Computed values

DFT (r2SCAN) predicts that Ho2PSe (No. 59) has a crystallographic density Dx of 8.00 g/cm^3, a formation energy with respect to competing phases of -10 meV per atom and a DOS(EF) of 0.26 per eV per atom.